Calculated properties

r²SCAN run on Ca2YAu2 in P4/mbm finished: B0 = 55 GPa
r²SCAN run on Sr3Ni2Zn4 in C2/m finished: B0 = 43 GPa
r²SCAN run on Sr2Pd4AsP3 in P-4m2, #115 finished: B0 = 106 GPa
r²SCAN run on YRhGa4Al in P4/mmm, #123 finished: B0 = 98 GPa
r²SCAN run on UCoAs2 in P4/nmm finished: B0 = 104 GPa
r²SCAN run on FeCo4Ge in C2/m finished: B0 = 183 GPa
r²SCAN run on Ti4MnFe3 in P4/mmm, #123 finished: B0 = 167 GPa
r²SCAN run on HfNbP in Pnma, #62 finished: B0 = 186 GPa
r²SCAN run on Sr2NiRhGa4 in Amm2, #38 finished: B0 = 63 GPa
r²SCAN run on Ba2Pd4AuGa3 in P-4m2, #115 finished: B0 = 80 GPa
r²SCAN run on CaSc2S4 in Fd-3m, #227 finished: B0 = 69 GPa
r²SCAN run on LuRhO3 in Pnma finished: B0 = 211 GPa